Simulation summary

β-Ga2O3 (space group C2/m), W_Ga defect, octahedral Ga site, +3 charge state, free-carrier scattering neglected, defect concentration 1×10²⁰ cm⁻³, directionally averaged by r2SCAN + T-matrix and Boltzmann transport (remark: this method missed its lab check on dopants that give free carriers; the defect's scattering is probably a little low; the change in the bonds probably reaches beyond the atoms calculated) -> κph at 300 K for a 20 nm phonon-boundary scattering length 4.56 W/mK, κph at 300 K for a 100 nm phonon-boundary scattering length 6.31 W/mK, κph at 300 K for a 1000 nm phonon-boundary scattering length 8.62 W/mK
rhombohedral ZnInGaO4 (space group R3m), Hf_Zn defect, ordered structure, +2 charge state, defect concentration 1×10²⁰ cm⁻³, electron-phonon scattering neglected by r2SCAN + T-matrix and Boltzmann transport (remark: this method missed its lab check on dopants that give free carriers; the defect's scattering is probably a little low; the real, disordered material conducts heat much less well) -> phonon thermal conductivity normal to the c-axis at 300 K 20.9 W/mK, κL ∥ c at 300 K 16.6 W/mK
α-Al2O3, N_O defect, defect conc. 1E20/cm³, zero charge, 1 unpaired e⁻, directional avg. by PBEsol (partly with r2SCAN force constants) + T-matrix and Boltzmann transport (remark: the same calculation in r2SCAN missed its lab check; leaves out scattering by the defect's spin or reorientation) -> lattice thermal conductivity κL at 300 K in the mass-only approximation for defect scattering 36.4 W/mK, κ_lat at 300 K with the defect modeled as a pure force-constant perturbation 35.3 W/mK
4H-SiC, Cd_Si defect, 4H, hexagonal silicon site, -2 charge state, defect density 1e20 cm⁻³, electron-phonon scattering neglected, isotropic average by r2SCAN + T-matrix and Boltzmann transport (remark: this method missed its lab check on dopants that give free carriers) -> lattice thermal conductivity κL at 300 K in the mass-only approximation for defect scattering 174 W/mK
AlN, Li_i defect, +1 charge state, 1 × 10²⁰ defects per cm³, excluding phonon scattering by free carriers by PBEsol (partly with r2SCAN force constants) + T-matrix and Boltzmann transport (remark: the same calculation in r2SCAN missed its lab check on dopants that give free carriers; the defect's scattering is probably a little low) -> phonon thermal conductivity normal to the c-axis at 300 K 223 W/mK, κL ∥ c at 300 K 206 W/mK
Si, Ru_Si defect, zero net charge by r2SCAN + T-matrix and Boltzmann transport (remark: this method missed its lab check) -> lattice heat conductivity for 1 × 10¹⁷ defects per cubic centimetre at 300 K 164 W/mK, phonon heat conductivity for 1 × 10¹⁸ defects per cubic centimetre at 300 K 160 W/mK, phononic thermal conductivity at 300 K with 1 × 10¹⁹ defects per cubic centimetre 137 W/mK, lattice thermal conductivity at 300 K for a defect concentration of 1 × 10²⁰ cm⁻³ 80.0 W/mK, phonon thermal conductivity at 300 K and a defect density of 1 × 10²¹ cm⁻³ 28.6 W/mK
GaP, C_Ga defect, +1 charge state, 1 × 10²⁰ defects per cm³, excluding phonon scattering by free carriers by HSE06 (partly with r2SCAN force constants) + T-matrix and Boltzmann transport (remark: the same calculation in r2SCAN missed its lab check on dopants that give free carriers; the defect's scattering is probably a little low) -> κph at 300 K for a 20 nm phonon-boundary scattering length 6.57 W/mK, κph at 300 K for a 100 nm phonon-boundary scattering length 15.1 W/mK, κph at 300 K for a 1000 nm phonon-boundary scattering length 34.2 W/mK
cubic diamond (C), Ba_C defect, zero net charge by PBEsol (partly with r2SCAN force constants) + T-matrix and Boltzmann transport (remark: the same calculation in r2SCAN missed its lab check; rough, as it's largely extrapolated to long waves; from a small supercell, whose images affect the defect strongly) -> phonon thermal conductivity at 300 K and a defect density of 1 × 10²¹ cm⁻³ 88.6 W/mK
GaN, Si_N defect, charge state -1, free-carrier scattering neglected, defect concentration 1 × 10²⁰ cm⁻³, directionally averaged by HSE06 (partly with r2SCAN force constants) + T-matrix and Boltzmann transport (remark: the same calculation in r2SCAN missed its lab check on dopants that give free carriers; the defect's scattering is probably a little low; the change in the bonds probably reaches beyond the atoms calculated) -> κph at 300 K for a 20 nm phonon-boundary scattering length 16.0 W/mK, κph at 300 K for a 100 nm phonon-boundary scattering length 35.1 W/mK, κph at 300 K for a 1000 nm phonon-boundary scattering length 69.7 W/mK
β-Si3N4, Zn_Si defect, direction-averaged, defect charge -2, carrier-phonon scattering not included by HSE06 (partly with r2SCAN force constants) + T-matrix and Boltzmann transport (remark: the same calculation in r2SCAN missed its lab check on dopants that give free carriers; the defect's scattering is probably a little low; may not be converged in the phonon mesh; this method makes the pure crystal's conductivity far too high) -> lattice heat conductivity for 1 × 10¹⁷ defects per cubic centimetre at 300 K 203 W/mK, phonon heat conductivity for 1 × 10¹⁸ defects per cubic centimetre at 300 K 197 W/mK, phononic thermal conductivity at 300 K with 1 × 10¹⁹ defects per cubic centimetre 156 W/mK, lattice thermal conductivity at 300 K for a defect concentration of 1 × 10²⁰ cm⁻³ 77.6 W/mK
c-BAs, Y_B defect, charge-neutral defect, Y relaxed from the lattice site to an interstitial-like position next to a vacancy by PBEsol (partly with r2SCAN force constants) + T-matrix and Boltzmann transport (remark: the same calculation in r2SCAN missed its lab check; rough, as it's largely extrapolated to long waves; from a small supercell, whose images affect the defect strongly) -> phonon thermal conductivity at 300 K and a defect density of 1 × 10²¹ cm⁻³ 30.9 W/mK
zinc blende GeSi, C_Si defect, ordered host, 1×10²⁰ defects per cm³ in charge state 0 by HSE06 (partly with r2SCAN force constants) + T-matrix and Boltzmann transport (remark: the same calculation in r2SCAN missed its lab check; the real, disordered material conducts heat much less well) -> κph at 300 K for a 20 nm phonon-boundary scattering length 8.73 W/mK, κph at 300 K for a 100 nm phonon-boundary scattering length 20.6 W/mK, κph at 300 K for a 1000 nm phonon-boundary scattering length 47.9 W/mK
zinc blende BN, C_B defect, charge state -1, off-center C, free-carrier scattering neglected, defect concentration 1×10²⁰ cm⁻³ by r2SCAN + T-matrix and Boltzmann transport (remark: this method missed its lab check on dopants that give free carriers; the defect's scattering is probably a little low) -> κ_lat at 300 K with the defect modeled as a pure force-constant perturbation 464 W/mK
GaAs, Se_As defect, +1 charge state, 1 × 10²⁰ defects per cm³, excluding phonon scattering by free carriers by HSE06 (partly with r2SCAN force constants) + T-matrix and Boltzmann transport (remark: the same calculation in r2SCAN missed its lab check on dopants that give free carriers) -> lattice thermal conductivity κL at 300 K in the mass-only approximation for defect scattering 46.1 W/mK
zinc blende BP, Zr_B defect, charge state +1, off-center Zr, free-carrier scattering neglected, defect concentration 1×10²⁰ cm⁻³ by PBEsol (partly with r2SCAN force constants) + T-matrix and Boltzmann transport (remark: the same calculation in r2SCAN missed its lab check on dopants that give free carriers; from a small supercell, whose images affect the defect strongly) -> lattice thermal conductivity κL at 300 K in the mass-only approximation for defect scattering 155 W/mK, κ_lat at 300 K with the defect modeled as a pure force-constant perturbation 179 W/mK